Calculated properties

Calculations on a cubic CdS(111)A/hexagonal Li3P(0001) stack with r2SCAN+rVV10 yield a work per unit area to separate the interface into two free surfaces of 1.30 J/m2, a d_min (film–substrate) of 2.46 Å and an interfacial dipole shift of 1.14 eV.
With r2SCAN+rVV10, we obtain for a tetragonal Ga2AsP(100) [zincblende (110)]/cubic Cu3TaSe4(110) stack a work per unit area to separate the interface into two free surfaces of 0.869 J/m2, a d_min (film–substrate) of 2.20 Å and an interfacial dipole shift of 0.293 eV.
With r2SCAN+rVV10, we obtain for Rh(001)/MoN(10−10) a reversible work per unit area to separate the interface into two free surfaces of 3.86 J/m2, a work of adhesion (capped at twice the metal surface energy) of 3.86 J/m2, a wetting angle θ of 75.2 ° and an interface spacing of 1.63 Å.
With r2SCAN+rVV10, we obtain for P63/mmc TiSe(10-10) on Im-3m W(110) a work per unit area to separate the interface into two free surfaces of 2.88 J/m2, a d_min (film–substrate) of 2.54 Å and a contact potential difference of -0.984 eV.
With r2SCAN+rVV10, we obtain for a trigonal SnSe2(0001)/triclinic CaGe2O5(100) stack a work per unit area to separate the interface into two free surfaces of 0.311 J/m2, a d_min (film–substrate) of 2.82 Å and an interfacial dipole shift of -0.171 eV.
Calculations on a tetragonal BaWO4(001)/tetragonal ZnCN2(100) stack with r2SCAN+rVV10 yield a work per unit area to separate the interface into two free surfaces of 0.408 J/m2, a d_min (film–substrate) of 2.02 Å and an interfacial dipole shift of -0.850 eV.
With r2SCAN+rVV10, we obtain for a cubic LaCd(110)/InSe(0001) (P63/mmc) stack, fit 2 (remark: this method failed a lab check: work of separation) a work per unit area to separate the interface into two free surfaces of 1.29 J/m2.
With r2SCAN+rVV10, we obtain for a tetragonal Mo3B2(100)/fcc Cu(111) stack, fit 2 a work per unit area to separate the interface into two free surfaces of 3.74 J/m2, a d_min (film–substrate) of 2.07 Å and a contact potential difference of -0.419 eV.